Within PBEsol, Co5Pd in P4/mmm is found to have a lattice parameter a of 2.538 Å, a c of 10.39 Å, a density of 9.947 g/cm3, a mean nearest-neighbour (NN) spacing of 2.442 Å and a smallest interatomic separation of 2.418 Å. Within r²SCAN, CaLaFe2O6 in R32 is found to have a lattice parameter a of 5.457 Å and a c of 13.18 Å. Within PBEsol, a silver substitutional on germanium in L12 Fe3Ge (25% Ag-doped) is found to have a lattice parameter a of 3.617 Å, a mean dopant–neighbour distance over the 12 closest atoms of 2.584 Å and a change in cell volume per atom of 2.926 %. Within r²SCAN, LaPt3Cu2 in P6/mmm is found to have a lattice parameter a of 5.422 Å and a c of 4.083 Å. Within rVV10, an iron substitutional on molybdenum (3-fold site) in MoVS3Te in P3m1 (on 1 of 6 sublattice sites) is found to have a lattice parameter a of 3.299 Å, a c of 25.22 Å, a mean dopant–neighbour distance over the 3 closest atoms of 2.307 Å and a change in cell volume per atom of -1.068 %. Within rVV10, Ti2Pt2Se5Te3 in P3m1 is found to have a lattice parameter a of 3.843 Å and a c of 22.91 Å. Within PBEsol, a manganese substitutional on cobalt (site 5 of 7) in Co7Ni2Cu in P3m1 (3.57% Mn-doped) is found to have a lattice parameter a of 2.459 Å, a c of 20.06 Å, a mean dopant–neighbour distance over the 12 closest atoms of 2.461 Å and a change in cell volume per atom of 0.174 %. Within r²SCAN, Y3NiAl3 in P-1 is found to have a lattice parameter a of 3.909 Å, a b-axis length of 5.954 Å and a c of 14.39 Å. Zr3TiVGe3 in P-31m was studied in r²SCAN, where its lattice parameter a equals 7.828 Å and its c equals 5.321 Å. Within r²SCAN, Ir3Sn7 in Im-3m is found to have a lattice parameter a of 9.430 Å. When it is measured, a = 9.36 Å (cubic, X-ray diffraction). Within PBEsol, antifluorite lithium sulfide in Fm-3m is found to have a lattice parameter a of 5.655 Å, a density of 1.687 g/cm3, a mean nearest-neighbour (NN) spacing of 2.449 Å and a mean interatomic distance between sulfur and its 8 nearest neighbouring atoms of 2.449 Å. As measured, it has a = 5.71 Å (fluorite, X-ray diffraction) and a density of 1.64 g/cm³ (cubic, 298 K). Al4Ti3C6 in R-3m was studied in r²SCAN, where its lattice parameter a equals 3.214 Å and its c equals 47.06 Å. Within r²SCAN, Ir2CoNiAl4 in P4/mmm is found to have a lattice parameter a of 4.180 Å and a c of 5.823 Å. Within r²SCAN, InGa5AlP7 in Imm2 is found to have a lattice parameter a of 3.898 Å, a b-axis length of 3.898 Å and a c of 38.75 Å. An arsenic substitutional on copper in stannite copper cadmium tin selenide in I-42m (12.5% As-doped) was studied in r²SCAN (remark: doubtful: the cell's symmetry or starting geometry may have kept it from a lower structure), where its lattice parameter a equals 5.932 Å, its c equals 11.59 Å, its mean dopant–neighbour distance over the 4 closest atoms equals 2.647 Å and its change in cell volume per atom equals 3.694 %. Within HSE06, AlVO4 (aluminium vanadate) in P2/c is found to have a lattice parameter a of 4.339 Å, a b-axis length of 5.342 Å and a c of 4.668 Å. Within r²SCAN, Al substituting for Ga in La3Ga4Cl in I4/mcm (1 in 16) is found to have a lattice parameter a of 8.204 Å, a c of 11.44 Å, a mean dopant–neighbour distance over the 3 closest atoms of 2.640 Å and a change in cell volume per atom of 0.258 %. Within r²SCAN, an oxygen substitutional on nitrogen (next to 3 Ga and 3 Sc) in Sc3InGa2N6 in Pm (on 1 of 12 sublattice sites) is found to have a lattice parameter a of 4.510 Å, a b-axis length of 4.502 Å, a c of 6.927 Å, a mean dopant–neighbour distance over the 6 closest atoms of 2.281 Å and a change in cell volume per atom of 0.477 %. A bismuth substitutional on silicon in TaSi2 (tantalum disilicide) in P3112 (on 1 of 18 sublattice sites) was studied in r²SCAN, where its lattice parameter a equals 4.834 Å, its c equals 6.624 Å, its mean dopant–neighbour distance over the 14 closest atoms equals 2.950 Å and its change in cell volume per atom equals 3.478 %. Within PBEsol, CuSO4 in P-42c is found to have a lattice parameter a of 4.695 Å and a c of 7.171 Å. Al substituting for B in Sr2BN2F in Pnma (12.5% Al) was studied in HSE06, where its lattice parameter a equals 9.871 Å, its b-axis length equals 3.914 Å, its c equals 10.42 Å, its mean dopant–neighbour distance over the 2 closest atoms equals 1.704 Å and its change in cell volume per atom equals 2.043 %. Gd2ZnO4 in C2/m was studied in PBEsol, where its lattice parameter a equals 13.41 Å, its b-axis length equals 3.584 Å and its c equals 9.763 Å. Within r²SCAN, a germanium substitutional on vanadium in scheelite-type yttrium orthovanadate (12.5% Ge-doped) is found to have a lattice parameter a of 5.031 Å, a c of 11.20 Å, a mean dopant–neighbour distance over the 4 closest atoms of 1.765 Å and a change in cell volume per atom of 0.102 %. An arsenic substitutional on antimony (site 2 of 2) in GeSbF5 in P1 (on 1 of 4 sublattice sites) was studied in rVV10, where its lattice parameter a equals 5.812 Å, its b-axis length equals 6.279 Å, its c equals 7.323 Å, its mean dopant–neighbour distance over the 5 closest atoms equals 2.150 Å and its change in cell volume per atom equals 1.314 %.